Crystal  Symmetry  Theory  Result
lithium calcium nitride (Li4CaN2)  I41/amd  r2SCAN shifted to the HSE06 gap  calculated absorption edge offset above E_g 0.23 eV; direct optical absorption onset E_onset at 10 μm⁻¹ 2.79 eV; direct-transition absorption coefficient α(589 nm) 0.00 per μm; ideal solar cell efficiency for a 0.5 μm thick absorber with direct absorption only 11.5 %
Ba2PaVO6  Fm-3m  DFT-r2SCAN  Bader volume averaged over Ba sites 22.6 Å3; Bader volume averaged over Pa sites 14.9 Å3; Bader volume averaged over V sites 7.9 Å3; Bader volume averaged over O sites 13.4 Å3
calcium manganese copper carbide (CaMnCuC)  P4/nmm  DFT-r2SCAN  magnetic moment 0.51 Bohr magnetons per atom
K2PbNi(NO2)6  Fm-3  r2SCAN+U  shear modulus G 16.6 GPa; Young modulus 43.4 GPa; Poisson's ratio ν 0.31; crystallographic density D_x 3.49 g/cc; bulk modulus −V(∂P/∂V) 37.8 GPa; universal anisotropy index (5G_V/G_R + K_V/K_R − 6) 2.2
yttrium copper gold oxide (Y2CuAuO4)  P-6m2  DFT-r2SCAN  bandgap pressure coefficient α_P 0.5 meV/GPa; calculated band gap volume deformation potential -0.06 eV; calculated logarithmic volume derivative of the minimum direct bandgap 0.04 eV; bulk modulus −V(∂P/∂V) 122 GPa
ZrTi2In intermetallic  P4/mmm  DFT-r2SCAN  minimum titanium–indium bond distance d_min 3.03 angstrom; minimum zirconium–titanium bond distance d_min 3.03 angstrom
FePd2Pt5 intermetallic  I4/mmm  DFT-r2SCAN  product of resistivity and electron mean free path along the least favourable axis 14.1 ×10⁻¹⁶ Ω m²; transport spin polarization P_t 4 %
PbUF7  P-1  r2SCAN+rVV10  magnetic moment 0.11 Bohr magnetons per atom